r2SCAN+rVV10 gives the band of the C-H stretch of CH bonded to two O (one mode per cell) at the reacting site after the step O-Ru(C5H5)* + HCOOH → O-Ru(O2CH)* + CpH (earlier: RuCp2 binds at O-H and loses Cp as CpH) on α-cristobalite SiO2(101) with 4.9 single silanols per nm² (1.6 nm² cell) (remark: such values missed their lab check in r2SCAN+rVV10; the product may have lower forms) a ν̃_harm of 3082 cm⁻¹, a Morse estimate of the anharmonic vibrational wave number of 2954 cm⁻¹ and a ν̃_harm with H replaced by ²H of 2283 cm⁻¹.